Simulation summary

γ-indium(II) selenide in R3m, two-dimensional crystal, 2-layer slab; r2SCAN+D3(BJ); computed smallest direct gap 1.524 eV; vs experiment: bulk InSe (rhombohedral, R3m): smallest direct gap = 1.35 eV
Hg2 S3 Te6 Zn7 in Cm; DFT-r2SCAN; formation energy -0.5 eV per atom
Ga3N2As in P3m1; WC; density of states within about 0.4 eV of the Fermi level 0.113 states/eV per atom
Cd3 Ga1 Ge1 In1 O8 in Cm; DFT-PBEsol (remark: doubtful: it includes the strain energy of another functional's geometry); energy of mixing from Cd3In2GeO8 and Cd3Ga2GeO8 in the Cm structure 18.92 meV/atom
HfSn2Te5Se, sheet; DFT-PBEsol; formation energy -0.3 eV per atom
Cd1 Ni1 Sn1 Zn1 in P3m1; DFT-PBEsol; lattice constant a 4.216 Å; lattice constant c 4.827 Å; density 7.939 g/cm³; mean distance to the nearest neighbour 2.515 Å; shortest distance between two atoms 2.409 Å
Nb1 S4 Se2 Sn2 in P3m1, neutral Sn interstitial, supercell of 36 atoms; optB88-vdW; density of states within about 0.4 eV of the Fermi level 0.368 states/eV per atom
Co2 Cu1 Ni1 in C2/m; DFT-PBE (remark: doubtful: it includes the strain energy of another functional's geometry); energy of mixing from Ni3Cu and Co3Cu in the R-3m structure 19.94 meV/atom